Nb₅Ru₆Pt(001) slab (Immm), 6.3-Å-thick slab by r²SCAN+SOC (remark: doubtful: it includes the strain energy of another functional's geometry) => surface energy γ 2.72 J m⁻²
Hf5Fe4Cu (P4/mmm), (101) surface, 12.1 Å film by DFT-r2SCAN => surface energy γ 2.85 J m⁻²
LaPd₄Sn₆(001) slab (I4̄2m), 10.0-Å-thick slab by DFT-HSE06 (remark: doubtful: it includes the strain energy of another functional's geometry) => surface energy γ 0.58 J m⁻²
BeZnSe₂(010) slab (Pmc2₁), 6.6-Å-thick slab by DFT-PBEsol => surface energy γ 0.44 J m⁻²
HfZrMoIr(110) slab (F4̄3m), 11.5-Å-thick slab by HSEsol+SOC (remark: doubtful: it includes the strain energy of another functional's geometry) => surface energy γ 2.69 J m⁻²
Cu₂CdGeSeTe₃(010) slab (Cm), 8.5-Å-thick slab by DFT-HSE06 => surface energy γ 0.40 J m⁻²
Ti₂TaMn(110) slab (P4/mmm), 4.2-Å-thick slab by rev-vdW-DF2 (remark: doubtful: it includes the strain energy of another functional's geometry) => surface energy γ 2.30 J m⁻²
ScHf₂Zr₄(112̄0) slab (R3̄m), 6.4-Å-thick slab by DFT-r2SCAN => surface energy γ 1.73 J m⁻²
Nb₂CSi(112̄0) slab (P6₃/mmc), 4.8-Å-thick slab by r²SCAN+D3(BJ)+SOC (remark: doubtful: it includes the strain energy of another functional's geometry) => surface energy γ 2.78 J m⁻²
V₃Cr₂(001) slab (I4/mmm), 21.8-Å-thick slab by SevenNet-0 (machine-learned potential) => surface energy γ 2.93 J m⁻²
Zr₂WSi₂(100) slab (P4/mbm), 13.3-Å-thick slab by DFT-HSE06 (remark: doubtful: it includes the strain energy of another functional's geometry) => surface energy γ 2.81 J m⁻²
Ba₄N₂HBr(112̄0) slab (R3̄m), 8.0-Å-thick slab by DFT-PBEsol => surface energy γ 0.35 J m⁻²
Ti₅Ru₄Al(110) slab (P4/mmm), 6.5-Å-thick slab by DFT-HSE06 (remark: doubtful: it includes the strain energy of another functional's geometry) => surface energy γ 2.61 J m⁻²
quaternary Heusler TiFeCoSn(110) slab, 6.3-Å-thick slab by DFT-PBEsol (remark: doubtful) => surface energy γ 1.97 J m⁻²
Zr₂TaC₂N(112̄0) slab (P3m1), 4.8-Å-thick slab by r²SCAN+SOC => surface energy γ 3.27 J m⁻²
ScPdAg (I4mm), (110) surface, 9.7 Å film by mBEEF (remark: doubtful: it includes the strain energy of another functional's geometry) => surface energy γ 1.06 J m⁻²
Ta₂W₂C₃Si(010) slab (C2/m), 7.7-Å-thick slab by HSE12s (remark: doubtful: it includes the strain energy of another functional's geometry) => surface energy γ 2.51 J m⁻²
Fe₃Co₂(001) slab (I4/mmm), 7.0-Å-thick slab by BEEF-vdW (remark: doubtful: it includes the strain energy of another functional's geometry) => surface energy γ 2.60 J m⁻²
Li2HgSiSe4 (I-42m), (100) surface, 14.3 Å film by DFT (LDA) (remark: doubtful: it includes the strain energy of another functional's geometry) => surface energy γ 0.62 J m⁻²
Mg₂HfO₄(100) slab (C2/m), 15.8-Å-thick slab by DFT-r2SCAN => surface energy γ 0.82 J m⁻²
Y2Rh2Zn (C2/c), (010) surface, 10.6 Å film by MACE-MPA-0 (machine-learned potential) => surface energy γ 1.22 J m⁻²
Sc4HfCu5 (P4/mmm), (110) surface, 9.0 Å film by DFT-r2SCAN => surface energy γ 1.46 J m⁻²
CoWP₂(112̄0) slab (P6₃/mmc), 8.2-Å-thick slab by DFT-PBEsol => surface energy γ 2.60 J m⁻²
L12 Pt3Ag (Pm-3m), (311) surface, 7.1 Å film by DFT (LDA) (remark: doubtful: it includes the strain energy of another functional's geometry) => surface energy γ 2.19 J m⁻²